clean (0001) surface of ruthenium, reaction Mo(cht)(CO)3 → C10H7MoO3* + H* (by C-H scission; Mo(cht)(CO)3 = tricarbonyl(cycloheptatriene)molybdenum), lateral cell area: 1.01 nm²
functional: RPBE//r²SCAN+rVV10
remark: not checked against measurements; other bonds change too
reaction energy (from the separated reactants to the adsorbed products, with the surface annealed): -1.22 eV